crystal; space group; case; theory; remark; result; expt.
S₇SeSn₄; #6; +1.5% uniaxial deformation along [100]; HSE06@PBE; -; computed Eg 1.4 eV; -
damiaoite (In₂Pt); -; +2% biaxial strain parallel to (001), zero out-of-plane strain; r2SCAN meta-GGA; without LO-TO splitting; highest phonon wavenumber at q = 0 (without LO–TO splitting) 131 cm^-1; -
MoN₃Nb₂; #187; -; DFT (PBEsol); -; volume 10 Å^3/atom; -
C₂N₂NbTi₅; #5; (001) plane strained biaxially by -1%; GFN1-xTB (tight binding); -; "strain energy per atom 2.461 meV/atom; average of the two in-plane principal stresses (tension taken as positive) -3.647 GPa"; -
CN₃Zr₄; #65; +1% uniaxial deformation along [001]; DFT (PBEsol); -; computed Eg 0.0 eV; -
CuPdSn₈; #21; +2.4% uniaxial deformation along [100]; MACE-MPA-0 (machine-learned potential); -; volume 25 Å^3/atom; -
Pb₅Se₆Sn; #10; (010) plane strained biaxially by -0.8%; r2SCAN meta-GGA; -; "a-axis lattice constant 7.485 Å; b-axis lattice constant 4.371 Å; c-axis length 10.59 Å; theoretical density 7.809 g/cm³; mean NN distance 3.042 Å; shortest Sn–neighbor distance in the first coordination shell 3.011 Å"; -
C₅Si₃W₂; #160; -1% uniaxial deformation along [0001]; DFT (PBE); -; electronic density of states near the Fermi level (within about 0.2 eV) 0.282 states/eV per atom; -
I₈SnTi; #3; -; PET-OMAD-S+D3(BJ) (machine-learned potential); -; "shear modulus (VRH average) 9.83 GPa; Hill Young's modulus EH 25.13 GPa"; -
perovskite BiO₃Sr; -; (001) plane strained biaxially by +3%; r2SCAN meta-GGA; -; electron band mass 0.36 m0; -
TiCrN2; Pmm2; -; SevenNet-l3i5 (machine-learned potential); -; formation enthalpy -1.0 eV atom⁻¹; -
Mg₃MnTe₄; #115; -; DFT-LDA; -; highest spin moment of any atom 3.906 Bohr magnetons; -
Ge₁₁Sn; #156; -; MACE-MPA-0 (machine-learned potential); -; "shear modulus (VRH average) 36.50 GPa; Hill Young's modulus EH 93.15 GPa; c11 123.2 GPa; c12 44.68 GPa; c13 38.82 GPa; c33 133.0 GPa"; -
O₂SnZn; #156; -; DFT (PBE); -; electron band mass 0.62 m0; -
O₈Ru₃W; #65; -; DFT (PBEsol); -; electronic density of states near the Fermi level (within about 0.4 eV) 0.513 states/eV per atom; -
C₄NbZr₃; #221; -; r2SCAN meta-GGA; -; volume 13 Å^3/atom; -
SnTe₄W; #10; -; PET-OMAD-S (machine-learned potential); -; lowest Γ-point phonon frequency excluding acoustic modes (imaginary reported as negative) 45.26 cm^-1; -
rutile niobium dioxide; -; -; HSEsol; -; computed Eg 0.0 eV; NbO2 (I41/a): band gap = 0.88 eV
S₄SeZn₅; #119; (001) plane strained biaxially by +2.4%; r2SCAN meta-GGA; -; strain along the (001) plane normal -2.853 %; -
bismuth cobaltite; #161; -; DFT (PBEsol); -; volume 11 Å^3/atom; -
AgNiTiO4; Imma; -; PBE+U; -; volume 12 Å^3/atom; -
L12 Fe₃Ga; #221; -1.6% uniaxial deformation along [001]; PET-OMat-S (machine-learned potential); -; lowest Γ-point phonon frequency excluding acoustic modes (imaginary reported as negative) 178.9 cm^-1; -
GeHf; #63; -; PET-OMat-S (machine-learned potential); -; volume 21 Å^3/atom; -
Co₂Pd₃Si₁₀; #139; (001) plane strained biaxially by +1.6%; AM05; -; electronic density of states near the Fermi level (within about 0.4 eV) 0.248 states/eV per atom; -
24R-silicon carbide; -; +1.5% uniaxial deformation along [112̄0]; DFT (PBE); -; computed Eg 1.6 eV; unstrained SiC (24R, R3m): band gap = 2.73 eV
L12 MnNi₃; #221; -; DFT (PBE); -; total magnetic moment per atom 1.2 μB per atom; saturation moment per atom = 1.015 μB (ordered, annealed 3 weeks at 470 C, extrapolated to infinite field and 0 K, specific magnetization)
Al₆NP₃Sb₂; #156; pressure: 6 GPa; DFT (PBE); -; electronic density of states near the Fermi level (within about 0.4 eV) 0.124 states/eV per atom; -
F₆Na₂Pd; #225; -; DFT (PBEsol); -; lowest Γ-point phonon frequency excluding acoustic modes (imaginary reported as negative) -116.3 cm^-1; -
Hg₄STe₃; #65; -; WC; -; computed Eg 0.0 eV; -
Br₆Ge₂Hg; #164; -; rVV10; -; computed Eg 1.7 eV; -
3C-aluminum nitride; -; (111) plane strained biaxially by +2%; DFT (PBE); -; "a-axis lattice constant 4.456 Å; theoretical density 3.079 g/cm³; mean NN distance 1.912 Å; shortest N–neighbor distance in the first coordination shell 1.912 Å; maximum first-shell N–neighbour separation r_max 1.935 Å; strain along the (111) plane normal -0.678 %"; "unstrained AlN (hexagonal, P63mc): density = 3.255 g/cm³ (298 K); unstrained AlN (zincblende, F-43m): a = 4.38 Å (298 K)"
cobalt; #227; -; DFT (PBEsol); doubtful: it includes the strain energy of another functional's geometry; energy relative to hcp 252.7 meV/atom; -